Computed values

tetragonal Al1 As4 Li1 Si2 in #82 was studied in DD-RSH-CAM with spin-orbit coupling, where its calculated band gap equals 1.8 eV.
Within a learned potential, harmonic, on a structure that the potential relaxed and DFT didn't, LaMg11Zn in C2/m (element: La) is found to have a lowest optical phonon at Γ (negative if imaginary) by a learned potential of 50 cm⁻¹, a highest phonon at Γ without the LO shift by a learned potential of 336 cm⁻¹, a lowest phonon among the waves that double the cell (negative if imaginary) by a learned potential of 47 cm⁻¹, a most imaginary phonon (negative, or 0 if there is none) by a learned potential of 0 cm⁻¹, a top of the phonon spectrum by a learned potential of 344 cm⁻¹ and a mean phonon frequency by a learned potential of 167 cm⁻¹.